Computed values

Task: estimate the r²SCAN result for Ba3Mo2As4 [Cm].
Answer: ρ_calc 5.52 g cm⁻³, energy above the lowest-energy combination of other phases 72 meV atom⁻¹, cohesive energy (E_coh) 4.11 eV/atom and density of states at the Fermi energy 0.17 per eV per atom

Task: estimate the r2SCAN+rVV10 result for Cu2IrO4 [P2/m].
Answer: net magnetic moment μ 0.00 μB per atom

Task: estimate the HSE06 with spin-orbit coupling result for CuInGe2As4 [I-4].
Answer: calculated energy gap 0.39 eV

Task: estimate the r2SCAN+rVV10 result for Y2Cu2MgS5 [P21/c].
Answer: ρ_calc 4.32 g cm⁻³, energy above the lowest-energy combination of other phases 25 meV atom⁻¹ and cohesive energy (E_coh) 5.03 eV/atom

Q: What does PBEsol give for MnFeB [P63mc]?
A: The cell volume per atom is 8.8 Å3/atom.

Q: What does r2SCAN+U give for MgFeHfVO6 [R3]?
A: The bulk elastic modulus is 194 GPa.

Q: What does r2SCAN+U give for Cu9Nb10F60 [I4/m]?
A: The formation enthalpy is -2.86 eV/atom.

Q: What does r2SCAN+rVV10 give for SbAs [P2/m]?
A: The density of states at the Fermi energy is 0.118 per eV per atom.

Q: What does r²SCAN give for Co3B2 [Pnnm]?
A: The cell volume per atom is 8.3 Å3/atom.

Q: What does r2SCAN+rVV10 give for the MgCN2(1 1 0) surface [I-42d]?
A: The ionisation energy is 5.92 eV.

Q: What does r2SCAN+U give for NiCr3O6 [C2/m]?
A: The cell volume per atom is 10.4 Å3/atom.

Q: What does r2SCAN+DMFT at 600 K with a fixed double counting give for Fe2OsAl [Imma] (double counting: fixed, kelvin: 600)?
A: The magnetic-ion contribution to the states at the poorer edge of the DMFT gap (0 if there is no gap or a wide band sets it) is 0.00 %.

Task: estimate the r²SCAN result for Fe2Ga2Ge3 [P-4m2] (remark: the magnetic order is undecided).
Answer: net magnetic moment μ 0.74 μB per atom

Q: What does r2SCAN+rVV10 give for Bi2Se3 [P63/m]?
A: The modulus of rigidity (G) is 13 GPa and the Young's modulus E is 33 GPa.
In experiments on Bi2Se3 (R-3m), the Young's modulus is 110.2 GPa (Se-deficient, Bi-rich, c-axis-oriented film on InP(111), nanoindentation).

Task: estimate the r²SCAN result for LaYMo2N6 [P21/m].
Answer: formation enthalpy -1.10 eV/atom

Q: What does r2SCAN+rVV10 give for Au2MoS4 [Pm]?
A: The ρ_calc is 6.90 g cm⁻³, the energy above the lowest-energy combination of other phases is 63 meV atom⁻¹ and the cohesive energy (E_coh) is 4.12 eV/atom.